DFT results

Neutral W on the Mo site (next to 1 Mo and 7 W) in Mo3TaW8 in C2/m (36-site supercell, all Δμ = 0 relative to the elemental phases) was studied in PBEsol, where its formation energy equals -0.02 eV.